[r²SCAN+rVV10 with PBEsol's Born charges and ε∞] perovskite BaZrO3 with 1 Bi_Ba and 1 Li_Ba substitutions in 8 formula units, lowest-energy configuration found, zero stress, SG P4mm, pseudocubic a ≤ b ≤ c, single-domain, 0 K, strain held fixed (remark: not checked against measurements; the cell is polar, so this may be a frozen ferroelectric's response): permittivity between fields of ±1 MV/cm (along b) = 34.2, polarization induced by 1 MV/cm (along b) = 2.94 μC/cm², energy density stored at 1 MV/cm (along b) = 1.47 J/cm³